Computed values

When In2ZnGeN4 (I-42m) is calculated with r²SCAN, the shear modulus is 72 GPa and the Young's modulus (Y) is 187 GPa.
When Sc2Ge3Te (Cmcm) is calculated with r2SCAN+rVV10, the cell volume per atom is 20 Å^3/atom.
We ran r2SCAN+rVV10 on MoCd8Hg3AsTe8Se3 (P1) and found that its magnetic moment per atom is 0.0 μ_B/atom.
We ran r2SCAN+rVV10 on Mg22Li2N7F25 (Amm2) and found that its density is 3.17 g cm⁻³, its energy above the lowest-energy combination of other phases is 35 meV/atom and its cohesive energy (E_coh) is 4.67 eV atom⁻¹.
We ran r²SCAN on V2CH2 (P-3m1) and found that its magnetic moment per atom is 0.0 μ_B/atom.
When Mg2Be3(PO4)3(OH)·6H2O (P63) is calculated with HSE06, the calculated minimum direct band gap is 7.43 eV.
We ran r²SCAN on Bi2Ta4Hf2Na (Amm2) and found that its magnetic moment per atom is 0.0 μ_B/atom.
We ran r²SCAN on Nb2LiRbO4 (P-3m1) and found that its magnetic moment per atom is 0.0 μ_B/atom.
When Ni3Sr2 (R-3m) is calculated with r²SCAN, the shear modulus is 17 GPa and the Young's modulus (Y) is 45 GPa.
When Ga2NiCa (Cmcm) is calculated with r²SCAN, the K_0 is 67 GPa.
We ran r²SCAN on D019 WIr3 (P63/mmc) and found that its formation energy is -0.4 eV atom⁻¹.
When Zr8Pb5C6 (P2/m) is calculated with r²SCAN, the density is 8.35 g cm⁻³, the energy above the lowest-energy combination of other phases is 52 meV/atom, the cohesive energy (E_coh) is 6.26 eV atom⁻¹ and the Fermi-level density of states is 0.24 per eV per atom.
When IrNi2Co3 (Amm2) is calculated with r²SCAN, the cell volume per atom is 11 Å^3/atom.
We ran r²SCAN on MgZnO2 (I41/amd) and found that its electron density-of-states effective mass is 0.30 mₑ, its hole density-of-states effective mass is 5.20 mₑ, its smallest vertical gap to the next band up among states near the conduction band edge is 3.31 eV, its m*_e along the lightest axis is 0.30 mₑ, its maximum directional electron effective mass is 0.31 mₑ and its energy of the lowest opposite-spin conduction state above the conduction band minimum is 0.00 eV.
When lanthanum(II) bromide (P-3m1) is calculated with r2SCAN+rVV10, the sliding barrier ΔE_slide is 1.21 meV/Å^2 and the barrier height for layer gliding (at the higher-barrier gap where there are two) is 1.23 meV/Å^2.
As measured, WO3 (α) has a formation enthalpy of -848 kJ/mol (298 K). We ran r²SCAN on tungstia (P-3) and found that its formation energy is -2.3 eV atom⁻¹.
We ran HSE06 on AgLiCl2 (R-3m) and found that its calculated E_gap is 4.1 eV.
We ran r²SCAN on the (331) surface of IrGe2 (Fm-3m) and found that its E_surf is 1.0 J/m^2.
When Fe2Pt (I4/mmm) is calculated with r²SCAN, the K_0 is 197 GPa.
When Tc2Ti2Sc (R-3m) is calculated with r²SCAN, the calculated E_gap is 0.0 eV.
When Sc6SiSe5 (C2/m) is calculated with r²SCAN, the formation energy is -1.7 eV atom⁻¹.
We ran r2SCAN+D4 on HfCu2I6 (P2_1/c) and found that its K_0 is 12 GPa.
We ran r²SCAN on Al6AsP5 (P31m) and found that its optical dielectric constant calculated with r2SCAN is 7.52.
We ran r²SCAN on SnZnCo4Mg3Ge3 (P4/nmm) and found that its calculated E_gap is 0.0 eV.